Calculations on In$_{\mathrm{Ga}}$-S$_{\mathrm{O}}$ in β-Ga$_{2}$O$_{3}$ (C2/m) (charge +1, spin 1/2, on the O site with 3 Ga at a mean 1.91 Å and the Ga site with 6 O at a mean 2.00 Å, about C1 symmetry, nucleus: Ga with 5 O at 1.93 to 2.08 Å and 1 S at 2.34 Å, 2.34 Å from the atom with the most spin) with DFT-HSE06 (remark: this charge is never the stable one; the isotropic part lacks core polarization) yield a ⁶⁹Ga A-tensor eigenvalue of least magnitude of -27.4 MHz, a ⁶⁹Ga principal hyperfine coupling constant (second largest in magnitude) of -28.3 MHz and a ⁶⁹Ga principal hyperfine coupling constant (largest in magnitude) of -29.1 MHz.
Calculations on 1L SiGeSeTe (SnS-type, top Si/Se, bottom Ge/Te) (concerted switching of the whole cell at fixed lattice vectors, s the path length through all atomic coordinates) with r2SCAN+rVV10 (remark: not checked against measurements; the gap closes away from the polar form, so it's sensitive to the k-mesh) yield an E(s = 0.19 Å) − E$_{initial}$ of 75.0 meV per 4-atom cell, an E(s = 0.43 Å) − E$_{initial}$ of 257.2 meV per 4-atom cell, an E(s = 0.61 Å) − E$_{initial}$ of 326.3 meV per 4-atom cell, an E(s = 0.83 Å) − E$_{initial}$ of 451.0 meV per 4-atom cell, an E(s = 1.04 Å) − E$_{initial}$ of 513.9 meV per 4-atom cell and an E(s = 1.24 Å) − E$_{initial}$ of 420.7 meV per 4-atom cell.
Calculations on O_i migration along the (110) twin boundary of MnP-structure NiSi with DFT-PBEsol (remark: not checked against measurements; some host atoms leave their sites in the lowest form) yield a diffusion barrier along [001] of 1.15 eV, a diffusion barrier along [1$\bar{1}$0] of 1.15 eV, a minimum migration barrier over directions, relative to the bulk value of 0.60 eV and a migration barrier in the easiest direction minus the bulk's, plus the segregation energy of -0.09 eV.
With r2SCAN on r2SCAN+rVV10 geometries, we obtain for a surface N atom (bonded to 3 Ga, and to O of the adsorbate; 0.1 Å below the adsorbate-free surface's top heavy atom) beside intact adsorbed O3 on clean GaN(10$\bar{1}$0) surface (adsorbed at an areal density of 1.01/nm²) (remark: at best metastable, as a reacted form is lower) a ground-state Bader charge of N of -0.91 e and a N Bader charge (core-hole state, incl. hole charge) of -0.82 e.
With DFT-r2SCAN, we obtain for Sb$_{\mathrm{V}}$ in V$_{2}$N (P$\bar{3}$1m) (remark: not checked against measurements) a Sb impurity formation energy, referenced to bulk Sb and bulk V of 5.21 eV.
With RPBE on r2SCAN geometries, we obtain for solute Ti atoms in OsAl (Pm$\bar{3}$m) (rich limits from the elemental reference phases or the onset of spontaneous vacancy formation, neglecting secondary compound phases) (remark: the same calculation in r2SCAN missed its lab check; this route is in doubt) an activation energy for Os-vacancy-mediated diffusion at equilibrium under Os-rich conditions, referenced to the most stable site of 5.17 eV and an equilibrium activation energy for diffusion by the Os vacancy mechanism, relative to its most stable site (Al-rich limit) of 3.08 eV.
With DFT-r2SCAN, we obtain for a Ga atom (bonded to 5 O; 3.74 Å from the defect) at an O vacancy with one H 2.3 Å away (charge -1; as H on metal; the missing O was bonded to 1 In, 2 Ga and 1 Zn; the metals nearest to the vacant site are Ga at 1.6 Å, In at 1.7 Å, Ga at 2.5 Å, Zn at 2.6 Å and In at 3.7 Å) in a-In–Ga–Zn–O with cation ratio In:Ga:Zn = 1:2:1 (remark: not checked against measurements; a learned potential made the glass; metals trap two of the electrons, and in HSE06 such forms are almost never as stable as charge +1; without the cell's charged background, about 0.2 eV higher per unit of positive charge; with the core hole its sign may differ) a ΔE$_{B}$(Ga 1s, initial state) with respect to the pristine-film Ga average of -0.02 eV and an initial-state Ga 1s core-level shift (CLS) from the same atom's binding energy in the pristine structure of -0.20 eV.
Calculations on an N atom (in C4H12NSi; bonded to 2 C and Si, and to Zn of the surface) of the adsorbed product of the step SiH2(NEt2)2 → SiH2(NEt2)* + NEt2* on adsorbate-free wurtzite-type ZnO(10$\bar{1}$0) (adsorbed at an areal density of 0.75/nm²) with HSE06 ΔSCF on r2SCAN+rVV10 geometries (remark: not checked against measurements; the product may have lower forms) yield a N 1s chemical shift of binding energy relative to N bonded to 2 C and Si in free-molecule SiH2(NEt2)2 of 1.15 eV.
Calculations on the reaction N-Zr(C5H5)(NMe2)2* + NH3 + NH3 → N-Zr(C5H5)(NH2)(NMe2)* + HNMe2 + NH3 (co-reactant's ligand exchange; following N-H* + ZrCp(NMe2)3 → N-Zr(C5H5)(NMe2)2* + HNMe2; the grafted Zr is bonded to one NH of the surface) on β-Si$_{3}$N$_{4}$(0001) surface with 6.0 NH$_{2}$/nm² and 6.0 NH/nm² (cell area 1.50 nm²) with HSE06-D3(BJ)//r2SCAN+rVV10 (remark: not checked against measurements) yield a co-adsorption energy, both molecules, before reaction (negative = bound) of -0.58 eV, an overall reaction energy ΔE (isolated reactants → isolated products) of 0.22 eV, a reaction energy at the best site found, after byproduct desorption and relative to the separated reactants of -0.07 eV, an energy of the adsorbed products relative to the separated reactants, prior to desorption of -0.29 eV and a desorption energy of both gaseous products of 0.51 eV.
With DFT-HSE06, we obtain for C on N's site with added H near the interface of Al2O3 on GaN(0001) (depth 1.5 Å in the GaN, Ga-polar (0001) face against Al$_{2}$O$_{3}$, interface 1) (remark: one site in one model; its depth differs with its charge; not checked against measurements) a H trapping energy relative to the H interstitial 5.1 Å into GaN (positive = bound), E$_{F}$ at the gap center of GaN of 1.57 eV and an E$_{b}$ (positive = bound) vs. H_i at 5.1 Å depth in GaN, E$_{F}$ = E$_{CBM}$ of GaN of 0.88 eV.
With rev-vdW-DF2//r2SCAN+rVV10, we obtain for the reaction Si(hfac)* + Hhfac(g) → Si(hfac)2* + H* (on O) at a top Si atom (originally bonded to 4 O) on amorphous SiO2 with 1.4 free OH per nm² (1.45 nm² cell) (remark: not checked against measurements; a state may be metastable; another Si also takes a fifth neighbour, which the equation doesn't show; crowded by its periodic images; one patch of a glass that a learned potential made; the site is in a strained three-membered ring; the surface is metastable, as it has a lower form) a reaction energy of the ligand's uptake of -0.93 eV.
With PBEsol on HSE06 geometries, we obtain for Al$_{\mathrm{Y}}$-V$_{\mathrm{O}}$ in C-type Y$_{2}$O$_{3}$ (charge +1, spin 1/2, on the Y site with 6 O at a mean 2.28 Å, about C1 symmetry, nucleus: Al with 4 O at 1.83 to 1.88 Å, part of the defect, 3.72 Å from the atom with the most spin) (remark: the isotropic part lacks core polarization) an isotropic ²⁷Al HFCC of -2.49 MHz and an axial part b of the aluminum-27 hyperfine interaction (A∥ = A$_{iso}$ + 2b) of 0.90 MHz.
Calculations on two adjacent substitutional O atoms on Se sites within the same Se layer of suspended single-layer 2H-MoSe$_{2}$ with DFT-HSE06 (remark: a lower bound, as the guest's own compounds aren't counted; not checked against measurements) yield an energy of formation when neutral, molybdenum-rich, taking oxygen from O$_{2}$ gas of -4.54 eV and an energy of formation when neutral, selenium-rich, taking oxygen from O$_{2}$ gas of -2.23 eV.
With DLPNO-CCSD(T)/CBS//B3LYP-D4 plus ωB97M-V/SMD solvation with no outer waters, we obtain for the ligand substitution [Pb(H$_{2}$PO$_{4}$)(H$_{2}$O)$_{4}$]⁺ + H$_{2}$PO$_{4}$⁻ → [Pb(H$_{2}$PO$_{4}$)$_{2}$(H$_{2}$O)$_{3}$] + H$_{2}$O in aqueous solution (ligand, in any protonation state: phosphate) (remark: the same calculation in ωB97M-V/SMD missed its lab check; the method's mean absolute error on like measurements is 9.5 log units) a log10 K$_{assoc}$ at T = 25 °C of 6.9.
With PBEsol on HSE06 geometries, we obtain for Al$_{\mathrm{Hf}}$-Ti$_{\mathrm{Hf}}$ in monoclinic HfO$_{2}$ (charge 0, spin 1/2, about C1 symmetry, nucleus: Ti with 7 O at 1.89 to 2.31 Å, part of the defect, 2.24 Å from the atom with the most spin) (remark: not checked against measurements; a lower, rearranged state exists) a ⁴⁷Ti QCC of 39.5 MHz.
Calculations on a single Mg adatom at an A step (with a square microfacet) of Ni(111) with transition-state theory on r2SCAN+rVV10 with RPBE's prefactor (remark: this method missed its lab check on barriers; only a scale, as the barrier is under 3 kT) yield a per-path rate constant for adatom hopping on the terrace at 25 °C of 7.4e+11 s⁻¹, a per-path rate constant for adatom hopping on the terrace at 100 °C of 9e+11 s⁻¹, a per-path rate constant for adatom hopping on the terrace at 250 °C of 1.1e+12 s⁻¹ and a per-path rate constant for adatom hopping on the terrace at 400 °C of 1.3e+12 s⁻¹.
With DFT-HSE06, we obtain for C$_{\mathrm{O}}$-N$_{\mathrm{O}}$ in monoclinic ZrO$_{2}$ (charge +2, spin 1/2, on the O site with 3 Zr at a mean 2.09 Å and the O site with 3 Zr at a mean 2.09 Å, about C1 symmetry, nucleus: N with 1 C at 1.23 Å and 3 Zr at 2.28 to 2.66 Å, part of the defect, 1.23 Å from the atom with the most spin) an integrated p spin density inside the atomic PAW sphere of 0.104 electrons.
With transition-state theory with Eckart tunneling on ωB97M-V//ωB97X-D3(BJ), we obtain for the gas-phase conversion of WO$_{2}$Cl$_{2}$ to WO$_{2}$(CH$_{3}$CH$_{2}$O)Cl via protonolysis by CH$_{3}$CH$_{2}$OH with release of HCl (remark: this method missed its lab check on rates) a log10 of the reaction efficiency k/k$_{coll}$ at 100 °C in the high-pressure limit of -7.6, a log10 of the reaction efficiency k/k$_{coll}$ at 200 °C in the high-pressure limit of -7.3, a log10 of the reaction efficiency k/k$_{coll}$ at 300 °C in the high-pressure limit of -7.0 and a log10 of the reaction efficiency k/k$_{coll}$ at 400 °C in the high-pressure limit of -6.8.
With LC-ωPBE-D3(BJ)/SMD//B3LYP-D4, we obtain for Si–O bond cleavage in SiF$_{3}$-OGa(OH)$_{2}$(H$_{2}$O) (gallium silicate cluster model) by HF in aqueous solution (3 additional explicit water molecules, 1 M etchant, associative mechanism) (remark: this method missed its lab check; the change with temperature is unreliable; the metal has fewer neighbors than in many solids, so may react far more easily than its film; the metal may hold too few waters; forms with a further bridge, which can be much lower, were left out) a lg(k/s⁻¹) per bond from Eyring theory at 80 °C and c(etchant) = 1 mol/L of 7.2.
With transition-state theory on r2SCAN+rVV10 with PBEsol's prefactor, we obtain for one adsorbed bismuth atom at a step with a triangular microfacet (B type) on the (0001) surface of titanium (remark: this method missed its lab check on barriers; only a scale, as the barrier is under 3 kT) a per-path rate constant for adatom hopping on the terrace at 25 °C of 8.3e+10 s⁻¹, a per-path rate constant for adatom hopping on the terrace at 100 °C of 1.4e+11 s⁻¹, a per-path rate constant for adatom hopping on the terrace at 250 °C of 2.4e+11 s⁻¹ and a per-path rate constant for adatom hopping on the terrace at 400 °C of 3.3e+11 s⁻¹.
Calculations on C on O's site next to La on Hf's site in HfZrO4 (Pc) (an ordered alloy, in its lowest form at each charge) with DFT-HSE06 (remark: not checked against measurements) yield a defect level E(+1/-1) − E$_{v}$, hydrostatic strain with ΔV/V₀ = -1.5% of 3.225 eV, a defect level E(+1/-1) − E$_{v}$, hydrostatic strain with ΔV/V₀ = +1.5% of 3.232 eV, a CTL (+1/-1) referenced to the valence band edge, -2% in-plane biaxial strain on (001) of 3.011 eV, a CTL (+1/-1) referenced to the valence band edge, +2% in-plane biaxial strain on (001) of 3.454 eV, a (+1/-1) charge transition level above the VBM at -1% strain under uniaxial stress along [100] of 3.142 eV and a (+1/-1) charge transition level above the VBM at +1% strain under uniaxial stress along [100] of 3.308 eV.
With DFT-HSE06, we obtain for Pd$_{\mathrm{In}}$ in In$_{3}$AlAs$_{4}$ (P$\bar{4}$3m) (ordered alloy) (remark: a charge may not be stable) a max. stable charge state q of 1 e.
With DFT-PBEsol, we obtain for a periodically repeated stack of (001)-oriented TiO$_{2}$ and SnO$_{2}$ layers on a common anatase lattice (5/1 cation-layer sequence, relaxed at zero stress, symmetry I$\bar{4}$m2, ideal anatase axes, a ≤ b, 0 K single domain, strain frozen) (remark: the same calculation in r2SCAN+rVV10 missed its lab check) a cross-plane relative permittivity ε$_{r}$ between applied fields of ±1 MV/cm of 21.3, a P(1 MV/cm) − P(0) normal to the layers of 1.80 μC/cm2 and an energy storage density (ESD) for a cross-plane field of 1 MV/cm of 0.90 J/cm³.
With DFT-HSE06, we obtain for Co$_{\mathrm{Si}}$ in Si$_{2}$N$_{2}$O (Cmc2$_{1}$) (spin magnetic moments of 4 and 3 μB in charge states -1 and -2, respectively) (remark: such values missed their lab check) an emission FWHM at 0 K for electron capture in charge state -1 of 0.56 eV and an emission FWHM at 0 K for hole capture in charge state -2 of 0.57 eV.